DFT results

At the r²SCAN level, A15 Ti3Hg (Pm-3n) shows a shear modulus of 77 GPa and an E-modulus of 191 GPa.
At the r²SCAN level, Cr3GeN (No. 113) shows a shear modulus of 65 GPa and an E-modulus of 167 GPa.
According to r2SCAN+U, Ti8O13 (No. 148) has a shear modulus of 67 GPa and an E-modulus of 176 GPa.
At the r²SCAN level, GaVTiN (No. 186) shows a shear modulus of 124 GPa and an E-modulus of 298 GPa.
Experiment gives ZrO2 (P21/c) a shear modulus of 96.3 GPa (monoclinic, polycrystal, 298 K) and a Young's modulus of 241 GPa (monoclinic). According to r²SCAN, monoclinic ZrO2 (P21/c) has a shear modulus of 91.5 GPa and an E-modulus of 236 GPa.
According to r²SCAN, Sn8FePr4 (No. 25) has a shear modulus of 37 GPa and an E-modulus of 92 GPa.
At the r2SCAN+rVV10 level, SnRb2Cl6 (No. 225) shows a shear modulus of 10 GPa and an E-modulus of 25 GPa.
According to r²SCAN, AlNi3Sc3 (No. 63) has a shear modulus of 40 GPa and an E-modulus of 107 GPa.
According to r²SCAN, BaSi (No. 63) has a shear modulus of 21 GPa and an E-modulus of 53 GPa.
According to r2SCAN+rVV10, K2CuC2O6 (No. 43) has a shear modulus of 16 GPa and an E-modulus of 43 GPa.
At the r2SCAN+rVV10 level, orthorhombic SiAs2 shows a shear modulus of 18 GPa and an E-modulus of 43 GPa.
According to r2SCAN+U, CrCa2O4 (No. 33) has a shear modulus of 48 GPa and an E-modulus of 124 GPa.